With r²SCAN, we obtain for a (111)-oriented surface of cubic Al1 F6 In1 Rb2 (Fm-3m, no. 225) (remark: may be polar) a γ_surf of 0.46 J m-2.
Calculations on the (001) surface of Hf3ZnN (Cmcm) with r²SCAN yield a γ_surf of 2.15 J m-2.
Calculations on the (02-21) surface of BaGe4O9 (P321) with r²SCAN yield a γ_surf of 1.13 J m-2.
With r²SCAN, we obtain for the (110) surface of Sr6Fe(CN2)2N3 (P21212) (remark: may be polar) a γ_surf of 0.77 J m-2.
Calculations on a (001)-oriented surface of orthorhombic O1 Sn1 (Cmce, no. 64) with r2SCAN+rVV10 yield a γ_surf of 0.21 J m-2.
With r2SCAN+rVV10, we obtain for the (10-2) surface of TiTe3 (P21/m) a γ_surf of 0.26 J m-2.
Calculations on a (010)-oriented surface of orthorhombic Rb2 Te2 (Pbam, no. 55) with r²SCAN yield a γ_surf of 0.15 J m-2.
Calculations on the (111) surface of PtGeTe (P213) with r²SCAN (remark: may be polar) yield a γ_surf of 1.06 J m-2.
With r²SCAN, we obtain for a (001)-oriented surface of tetragonal Lu1 P3 Pt7 Sr2 (I-4m2, no. 119) a γ_surf of 1.22 J m-2.
Calculations on the (121) surface of Mg2SnS4 (Pnma) with r²SCAN yield a γ_surf of 0.53 J m-2.
Calculations on the (110) surface of Mo3Sb7 (Im-3m) with r²SCAN yield a γ_surf of 0.99 J m-2.
Calculations on a (112)-oriented surface of tetragonal Ca1 O3 Sn1 (I4/mcm, no. 140) with r²SCAN (remark: perhaps lowered by a distortion) yield a γ_surf of 1.34 J m-2.
With r2SCAN+rVV10, we obtain for a (0001)-oriented surface of rhombohedral Cu1 Ga1 Sr2 (R3m, no. 160) a γ_surf of 0.31 J m-2.
Calculations on a (001)-oriented surface of orthorhombic Ir1 La3 (Pnma, no. 62) with r²SCAN yield a γ_surf of 0.85 J m-2.
Calculations on a (105)-oriented surface of tetragonal B3 Ni5 (I4/mcm, no. 140) (spin-paired calculation) with r²SCAN yield a γ_surf of 2.38 J m-2.
With r²SCAN, we obtain for a (011)-oriented surface of cryolite-type Na3CrF6 a γ_surf of 0.56 J m-2.
Calculations on a (110)-oriented surface of cubic As4 Ga1 In3 (P-43m, no. 215) with r2SCAN+rVV10 yield a γ_surf of 0.54 J m-2.
Calculations on a (201)-oriented surface of orthorhombic F7 Li3 Zn2 (Cmc21, no. 36) with r²SCAN yield a γ_surf of 0.71 J m-2.
With r²SCAN, we obtain for a (120)-oriented surface of wurtz-stannite Li2CdGeO4 a γ_surf of 0.72 J m-2.
With r2SCAN+rVV10, we obtain for a (20-1)-oriented surface of monoclinic Bi4 S1 Te5 (Cm, no. 8) a γ_surf of 0.40 J m-2.
With r²SCAN, we obtain for a (111)-oriented surface of orthorhombic Au4 Cd5 Rb2 (Fmmm, no. 69) a γ_surf of 0.43 J m-2.
With r2SCAN+rVV10, we obtain for a (0001)-oriented surface of trigonal FeGa2S4 a γ_surf of 0.13 J m-2.
Calculations on the (312) surface of Nb2Si (I4/mcm) with r²SCAN yield a γ_surf of 2.58 J m-2.
Calculations on a (110)-oriented surface of monoclinic H3 O2 (C2/c, no. 15) with r2SCAN+rVV10 yield a γ_surf of 0.30 J m-2.